Simulation summary

| Formula | System | Functional | Remark | Result |
|---|---|---|---|---|
| substitutional Cl atom in the topmost atomic layer of the stepped Mo(321) surface | off-site relaxation of Cl | r2SCAN+rVV10 on rescaled rev-vdW-DF2 geometries | the same calculation in rev-vdW-DF2 missed its lab check on pure metals | E_sub (Cl from HCl(g) − ½H2(g), Mo to Mo(s)) -2.14 eV; segregation energy ΔE_seg referenced to a like site 4.0 Å beneath the surface (negative values favour this site) -6.23 eV |
| Ru in place of one Co atom 0.9 Å below the Co/Si-terminated CoSi(100) surface | - | rev-vdW-DF2 | this method missed its lab check on pure metals; the clean slab may be magnetic | substitution energy of Ru for Co relative to solid Ru and ferromagnetic bulk Co -0.01 eV |
| stepped Rh(211) with one Rh atom at a depth of 4.5 Å replaced by Pt | - | r2SCAN+rVV10 on rescaled rev-vdW-DF2 geometries | the same calculation in rev-vdW-DF2 missed its lab check on pure metals; the slab may have a lower magnetic state | formation energy of substitutional Pt on the Rh site (referenced to the elemental solids) -0.07 eV |
| Cl in place of one Ru atom 2.3 Å below the stepped Ru(10-15) surface | - | RPBE on rescaled rev-vdW-DF2 geometries | the same calculation in rev-vdW-DF2 missed its lab check on pure metals; metastable, as the impurity lies over 1 eV lower away from the site | E_sub (Cl from HCl(g) − ½H2(g), Ru to Ru(s)) 4.66 eV; segregation energy ΔE_seg referenced to a like site 3.9 Å beneath the surface (negative values favour this site) -0.09 eV |
| Cl in place of one Al atom 5.8 Å below the Al-terminated RuAl(100) surface | - | rev-vdW-DF2 | this method missed its lab check on pure metals | E_sub (Cl from HCl(g) − ½H2(g), Al to Al(s)) 4.74 eV |
| Si-terminated tetragonal WSi2(112) with Ge substituted for one first-layer Si atom | - | r2SCAN+rVV10 on rescaled rev-vdW-DF2 geometries | the same calculation in rev-vdW-DF2 missed its lab check on pure metals | formation energy of substitutional Ge on the Si site (referenced to the elemental solids) -0.15 eV; segregation energy ΔE_seg referenced to a like site 4.4 Å beneath the surface (negative values favour this site) -0.82 eV |
| Ni_Si defect in the topmost plane of the Si-terminated (10-12) surface of TaSi2 | off-site relaxation of Ni | BEEF-vdW on rescaled rev-vdW-DF2 geometries | the same calculation in rev-vdW-DF2 missed its lab check on pure metals | formation energy of substitutional Ni with respect to elemental solid Si and ferromagnetic bulk Ni 1.29 eV; segregation energy ΔE_seg referenced to a like site 4.2 Å beneath the surface (negative values favour this site) 0.27 eV |
| Hf_Al defect 4.9 Å beneath the Al/Sc-terminated (111) surface of Al3Sc | - | r2SCAN+rVV10 on rescaled rev-vdW-DF2 geometries | the same calculation in rev-vdW-DF2 missed its lab check on pure metals | formation energy of substitutional Hf on the Al site (referenced to the elemental solids) 1.28 eV |